## zinc-blende InSb
r2SCAN with spin–orbit coupling results
remark: The undoped crystal's own electrons and holes change the coefficient by 10 μV/K or more up to 10¹⁹ per cm³ at 300 K, up to 10¹⁹ at 600 K and up to 10¹⁹ at 900 K, and the second set's often at heavier doping and lower temperature too. Those values, of which some even have their sign reversed, hang on the gap, and on giving electrons and holes the same relaxation time. r2SCAN can close a real gap. HSE06 gives these bands a gap of 0.12 eV
undoped Seebeck coefficient at 300 K in the density-of-states scattering model: -37 μV/K
undoped Seebeck coefficient at 600 K in the density-of-states scattering model: -26 μV/K
undoped Seebeck coefficient at 900 K in the density-of-states scattering model: -25 μV/K

## monoclinic CaSe₆Sr₅ in #12, p-type transport
r2SCAN with spin–orbit coupling results
maximum power factor divided by relaxation time at 300 K: 6.3 ×10¹⁰ W/(m K² s)
maximum power factor divided by relaxation time at 600 K: 17 ×10¹⁰ W/(m K² s)
maximum power factor divided by relaxation time at 900 K: 32 ×10¹⁰ W/(m K² s)

## tetragonal Ga₂GeN₄Zn in #121, free carriers (electrons)
HSE06 with spin–orbit coupling results
thermoelectric power at 600 K and a carrier density of 1e+18 cm⁻³: -380 μV/K
thermoelectric power at 600 K and a carrier density of 1e+19 cm⁻³: -193 μV/K
thermoelectric power at 600 K and a carrier density of 1e+20 cm⁻³: -61 μV/K

## orthorhombic Ba₂CaOSb₂Sr in #71
r2SCAN+rVV10 results
average Ba vibrational frequency ωav: 80 cm^-1
average Sr vibrational frequency ωav: 129 cm^-1
average Ca vibrational frequency ωav: 165 cm^-1
average Sb vibrational frequency ωav: 96 cm^-1
average O vibrational frequency ωav: 262 cm^-1

## KBi(SO4)Cl2 in P212121
DFT (r2SCAN) results
longitudinal e_max: 0.10 C m⁻²
largest longitudinal piezoelectric modulus d: 4.5 pC/N
maximum shear piezoelectric coefficient d: 16.0 pC/N
magnitude of dh: 0.0 pC/N
maximum g33 over all directions: 43.9 mV m/N
largest electromechanical coupling k_t²: 0.3 %

## orthorhombic In₂LaPd in #63
DFT (r2SCAN) results
electron-phonon coupling strength: 0.74
relative contribution of the three lowest phonon branches to λ: 38 %
critical temperature for superconductivity: 2.9 K
Tc^aniso: 3.1 K
critical temperature Tc estimated with McMillan's equation: 3.1 K
critical temperature Tc estimated with the Allen–Dynes equation: 3.2 K

## cubic Ni₃Si in #221, at T = 300 K
DFT (r2SCAN) results
cubic anharmonic force as a percentage of the harmonic force at classical thermal displacements: 15
four-phonon share of heat-carrying phonon scattering in per cent: 6
coherences' conductivity κC as a percentage of total lattice thermal conductivity: 3

## tetragonal Al₈Cr₄Dy in #139
DFT (r2SCAN) results
Δa/a (%) per 1% ΔV/V: 0.31
percentage change in lattice constant c for a volume change of 1%: 0.38